First-principles data

We ran DFT-LDA on Si on the As site in Ca2AlGeAs in P-1, No. 2 (1 in 6) (remark: doubtful: it includes the strain energy of another functional's geometry) and found that its substitutional energy is 2.40 eV.

We ran DFT-LDA on Ca5Ga2Al in Fmmm, No. 69 and found that its density of electronic states g(E) within roughly 0.4 eV on either side of the Fermi level is 0.863 states/eV per atom.

We ran BEEF-vdW on the (010) surface plane of ordered Ta0.5Nb0.5NiAl2 in Cm, No. 8 (7.5 Å film) and found that its density of electronic states g(E) within roughly 0.2 eV on either side of the Fermi level is 0.752 states/eV per atom.

We ran BEEF-vdW on ordered Sr0.5Ca0.5AuZn in P-3m1, No. 164 and found that its density of electronic states g(E) within roughly 0.2 eV on either side of the Fermi level is 0.562 states/eV per atom.

We ran r2SCAN+SOC on the (110) surface plane of Ca3Ag2Zn in P4/mmm, No. 123 (10.2 Å film) and found that its density of electronic states g(E) within roughly 0.2 eV on either side of the Fermi level is 0.783 states/eV per atom.

When Hf2Pt3S7Se3 in Cm, No. 8 is calculated with rVV10 (remark: without LO-TO splitting), the highest phonon wavenumber at q = 0 (without LO–TO splitting) is 329 1/cm.

We ran HSE12s on the (110) surface of PtPd4 in I4/m (4.3 Å film) (remark: doubtful: it includes the strain energy of another functional's geometry) and found that its E_surf is 1.51 J/m^2.

When InGaSn2 in P4/mmm is calculated with DFT-LDA (remark: doubtful: the k-mesh, or the interpolation on it, may be too coarse), the density of electronic states g(E) within roughly 0.4 eV on either side of the Fermi level is 0.396 states/eV per atom.

We ran r²SCAN on Mg2IrZn2 in C2/c, No. 15 and found that its atomic volume is 15.5 Å³ per atom.

We ran GGA-PBEsol on BaCu2Si in C2/m, No. 12 and found that its density of electronic states g(E) within roughly 0.4 eV on either side of the Fermi level is 0.439 states/eV per atom.

We ran HSE06+D3 on Po2Bi2S in R-3m, No. 166 (remark: doubtful: the gap is so narrow that the bands may be inverted) and found that its average electron effective mass is 0.04 m0.

When a two-dimensional structure of ordered W0.2Mo0.8S2 in Cm, No. 8 (2 layers) is calculated with PET-OMat-S+D3(BJ) (machine-learned potential), the cleaving energy is 0.51 J/m^2.

We ran r2SCAN+rVV10 on a sheet of Ge4Se3Te in P21/m (1 layer) (remark: doubtful: two programs disagree under rev-vdW-DF2) and found that its b is 8.900 Å.

We ran GGA-PBEsol on the (11-20) surface plane of RbPtO6I in P312, No. 149 (5.2 Å film) and found that its calculated minimum vertical band gap is 1.039 eV.

When a neutral W vacancy (site 2 of 2) in W2Mo3AlN6 in P3m1 (48-atom cell, from the pure elements) is calculated with DFT-LDA (remark: doubtful: it includes the strain energy of another functional's geometry), the formation enthalpy is 2.28 eV.

When the (001) surface plane of NaCl-type gadolinium bismuthide (15.7 Å film) is calculated with SOGGA, the largest local spin magnetic moment μ_spin is 6.794 μB.

We ran HSE on TlSO2F in P2_1/m, No. 11 and found that its mean S–neighbor distance (2 nearest neighbors) is 1.462 Å.

When the (001) surface plane of Ru4Ni in Immm, No. 71 (19.6 Å film) is calculated with HISS, the work function is 4.37 eV.

We ran r²SCAN on the (001) surface plane of oP10-chromium tetraboride (4.2 Å film) (remark: doubtful) and found that its largest local spin magnetic moment μ_spin is 1.791 μB.

We ran GGA-PBEsol on FePtNi in C2, No. 5 and found that its net magnetization is 1.26 μ_B/atom.

When a neutral Li interstitial in ScIn7N8 in C2/m (32-atom cell, from the pure elements) is calculated with r2SCAN+D3(BJ)-ATM, the formation enthalpy is 2.65 eV.

We ran LAK on molybdenum triboride in R-3m, No. 166 and found that its density of electronic states g(E) within roughly 0.4 eV on either side of the Fermi level is 0.107 states/eV per atom.

We ran PET-OMAD-S (machine-learned potential) on CdBe2Se3 in Cc, No. 9 and found that its incompressibility is 65 GPa.

When the (10-10) surface plane of Zn2Al7 in P-31m, No. 162 (8.5 Å film) is calculated with HSE, the density of electronic states g(E) within roughly 0.2 eV on either side of the Fermi level is 0.274 states/eV per atom.

When Mg on the Sc site (site 3 of 3) in Sc5InN6 in P2/m, No. 10 (1 in 10) is calculated with PET-OMat-S (machine-learned potential), the substitutional energy is 3.13 eV.

When Hf substituting for Ca (site 2 of 3) in SrCa5Mg4 in P4/mmm (1 in 20) is calculated with GGA-PBEsol, the density of electronic states g(E) within roughly 0.4 eV on either side of the Fermi level is 0.978 states/eV per atom.

We ran r²SCAN on Na substituting for Hf (4-fold site) in Hf3Ge2 in P4/mbm (1 in 18) and found that its lattice parameter a is 7.115 Å, its c-axis length is 3.721 Å, its ⟨d⟩ from the doped site to its 4 NNs is 2.807 Å and its lattice volume change on a per-atom basis is 0.457 %.

When Y9Sn3PTe5 in C2, No. 5 (far pair) is calculated with CHGNet 0.3.0 (machine-learned potential), the binding energy Eb of the defect pair (negative for attraction) is -0.010 eV.

We ran GAM on a (001)-oriented film of PdIn (about 10 Å thick) and found that its density of electronic states g(E) within roughly 0.2 eV on either side of the Fermi level is 0.345 states/eV per atom.

When Sb substituting for Mg in wurtzite MgSe in P63mc (1 in 24) is calculated with GGA-PBEsol, the substitutional energy is 3.89 eV.

When Ba on the Sr site in SrHg3 in P6_3/mmc, No. 194 (16.7% Ba) is calculated with r²SCAN, the lattice parameter a is 7.040 Å, the c-axis length is 5.201 Å, the ⟨d⟩ from the doped site to its 12 NNs is 3.530 Å and the lattice volume change on a per-atom basis is 1.809 %.

When MgCdCuZn3O6 in P3, No. 143 is calculated with r²SCAN, the mass density is 5.488 g/cc, the average nearest-neighbor distance is 1.979 Å, the lattice parameter a is 5.678 Å, the c-axis length is 5.337 Å, the mean Cd–neighbor distance (4 nearest neighbors) is 2.190 Å and the mean Cu–neighbor distance (4 nearest neighbors) is 1.962 Å.